Calculated properties

formula	space group	system	functional	remark	magnetic moment [μB per atom]
RbNiInCl6	P312	(11-20) surface, 6.3 Å film	HSE06	-	0.22
BaCoO3	Cmcm	(100) surface, 8.5 Å film	PBEsol	doubtful: the cells may be in different spin or electronic states, so their differences needn't come from the stated change	0.47
SbSiV	P4/nmm	(100) face, 5.3 Å film	LDA	-	0.37
MnCo5Ga6	Immm	(001) surface, 18.0 Å film	r2SCAN+rVV10	-	0.62
Zr3CoAl3Sn2	P-62m	(10-10) surface, 18.1 Å film	r2SCAN+rVV10	-	0.11
K2CuVS4	Fddd	(100) surface, 6.7 Å film	HSEsol	-	0.20
VFeSb	P63/mmc	(10-10) surface, 11.3 Å film	PBEsol	doubtful	0.08
CrFe2V	F-43m	(110) face, 4.0 Å film	AM05	-	0.61
FeNi3Pd2Pt2	P2/m	-	AM05	-	0.80
MgSe4V2	C2/m	(010) face, 5.1 Å film	PBEsol	-	0.18
PbFCl-type FNdS	-	-	TASK	-	1.00
B2Co2Gd	I4/mmm	(101) face, 9.9 Å film	r2SCAN	doubtful	1.40